First-principles data

A (010) slab of orthorhombic W2MoVO8 in No. 65 (6.8 Å thick film) was studied in WC (remark: doubtful), where its net magnetic moment μ equals 0.08 Bohr magnetons per atom.

Within r²SCAN, a (100) slab of tetragonal YMn2B2 in No. 139 (3.4 Å thick film) is found to have a net magnetic moment μ of 1.52 Bohr magnetons per atom.

A (001) slab of monoclinic potassium hexabromoosmate (K2OsBr6) in No. 12 (17.8 Å thick film) was studied in HSE12, where its net magnetic moment μ equals 0.22 Bohr magnetons per atom.

Within GGA-PBEsol, the (010) surface of Co2P2O7 in P21/c (9.7 Å film) (remark: not the ground state) is found to have a net magnetic moment μ of 0.55 Bohr magnetons per atom.

The (010) surface of Sr2GdO4 in Pbam (10.0 Å film) was studied in HSEsol, where its net magnetic moment μ equals 0.86 Bohr magnetons per atom.

The (110) surface of Cu2Ge3O8 in C2/m (9.7 Å film) was studied in GGA-PBEsol (remark: not the ground state; doubtful: two programs disagree under PBEsol), where its net magnetic moment μ equals 0.15 Bohr magnetons per atom.

A (110) slab of CsCl-type GdCu (7.3 Å thick film) was studied in HSE, where its net magnetic moment μ equals 3.92 Bohr magnetons per atom.

Within N12, a (010) slab of orthorhombic MnNiGe in No. 62 (5.4 Å thick film) is found to have a net magnetic moment μ of 1.24 Bohr magnetons per atom.

A (001) slab of monoclinic TiTaO4 in No. 13 (7.5 Å thick film) was studied in v2-sregTM, where its net magnetic moment μ equals 0.17 Bohr magnetons per atom.

trigonal Li2ReI6 in No. 162 was studied in LDA (remark: not the ground state), where its net magnetic moment μ equals 0.33 Bohr magnetons per atom.

A (010) slab of orthorhombic Co5Pt6Cu in No. 65 (17.1 Å thick film) was studied in GGA-PBEsol, where its net magnetic moment μ equals 0.99 Bohr magnetons per atom.

A (100) slab of tetragonal Sr2CuFeO3S in No. 129 (5.8 Å thick film) was studied in r²SCAN (remark: doubtful: a reported test of magnetic order or of stability may not show what is said of it), where its net magnetic moment μ equals 0.62 Bohr magnetons per atom.

Within GGA-PBEsol, a (100) slab of monoclinic Co2Pt2Cu3 in No. 12 (10.2 Å thick film) is found to have a net magnetic moment μ of 0.58 Bohr magnetons per atom.

Within BEEF-vdW, hexagonal URuGa in No. 189 is found to have a net magnetic moment μ of 0.62 Bohr magnetons per atom.

Within PBEsol+SOC, hexagonal Nb2Mn3Ge in No. 194 is found to have a net magnetic moment μ of 0.51 Bohr magnetons per atom.

A (100) slab of tetragonal MoFePtNi in No. 119 (3.6 Å thick film) was studied in GGA-PBEsol, where its net magnetic moment μ equals 0.60 Bohr magnetons per atom.

HfV in Pm-3m was studied in LDA, where its net magnetic moment μ equals 0.53 Bohr magnetons per atom.

Within optB86b-vdW, a (100) slab of monoclinic Mn2Pd3Au6 in No. 12 (8.6 Å thick film) is found to have a net magnetic moment μ of 0.82 Bohr magnetons per atom.

Within SCAN+rVV10, rhombohedral Mn3Ge2 in No. 166 is found to have a net magnetic moment μ of 1.59 Bohr magnetons per atom.

The (100) surface of EuGa2Al2 in I4/mmm (8.4 Å film) was studied in GGA-PBEsol, where its net magnetic moment μ equals 1.42 Bohr magnetons per atom.

A (001) slab of tetragonal NdScGe in No. 139 (7.9 Å thick film) was studied in r²SCAN, where its net magnetic moment μ equals 1.32 Bohr magnetons per atom.

Within r²SCAN, a (100) slab of monoclinic RuCo2Ni3Al6 in No. 10 (6.0 Å thick film) (remark: doubtful: the cell isn't fully relaxed) is found to have a net magnetic moment μ of 0.21 Bohr magnetons per atom.

A (10-10) slab of hexagonal MnSn in No. 191 (12.3 Å thick film) was studied in HISS, where its net magnetic moment μ equals 2.01 Bohr magnetons per atom.

Within HSEsol, tetragonal Pr2NBi in No. 129 is found to have a net magnetic moment μ of 0.98 Bohr magnetons per atom.